Crystal; Method; Remark; Result
orthorhombic ZrSi(010)/rhombohedral Sb(0001); r2SCAN+rVV10; -; "W_sep 0.90 J m-2; shortest nearest-neighbor distance across the interface 2.70 Å; ΔΦ (film relative to the substrate) 0.28 eV"
P-62m CaAgP(0001) on P-3m1 TiS2(0001); r2SCAN+rVV10; -; "W_sep 1.10 J m-2; shortest nearest-neighbor distance across the interface 2.72 Å; interface dipole potential step ΔV -3.57 eV"
Im-3m Cr(100) on P21/m ZrSe3(001); r2SCAN+rVV10; this method failed a lab check: work of separation; W_sep 1.89 J m-2
trigonal BaMg2P2(0001)/trigonal La2O3(0001); r2SCAN+rVV10; -; "W_sep 1.07 J m-2; shortest nearest-neighbor distance across the interface 2.00 Å; interface dipole potential step ΔV 0.56 eV"
AlB2-type YSi2(11-20)/orthorhombic GeSe(100); r2SCAN+rVV10; this method failed a lab check: work of separation; W_sep 0.66 J m-2
tetragonal CuAl2(101)/rock-salt NiO(100); r2SCAN+rVV10; this method failed a lab check: work of separation; W_sep 1.78 J m-2
tetragonal TiAl3(101)/chalcopyrite ZnSnSb2(110); r2SCAN+rVV10; this method failed a lab check: work of separation; W_sep 2.08 J m-2
chalcopyrite MgGeAs2(100)/cubic GaAs(100), fit 2; r2SCAN+rVV10; -; "W_sep 1.99 J m-2; distance between the closest film and substrate atoms 2.41 Å; interfacial dipole shift -0.65 eV"
Ta-ended TaN(10−11) (tungsten carbide type)–Bi(0001) interface; r2SCAN+rVV10; -; "W_sep 1.66 J m-2; adhesion work (no more than twice the surface energy of the metal) 0.62 J m-2; Young's contact angle 0 degrees; film–substrate separation 2.72 Å"
rhombohedral As(0001)/L12 NbRh3(100); r2SCAN+rVV10; -; "W_sep 2.46 J m-2; shortest nearest-neighbor distance across the interface 2.37 Å; ΔΦ (film relative to the substrate) -0.11 eV"
cubic HfC(100)/tetragonal Rb2HgO2(001); r2SCAN+rVV10; this method failed a lab check: work of separation; W_sep 0.29 J m-2
tetragonal AgLaOS(001)/orthorhombic Ca2Si(001); r2SCAN+rVV10; -; "W_sep 2.01 J m-2; shortest nearest-neighbor distance across the interface 2.38 Å; interface dipole potential step ΔV 2.25 eV"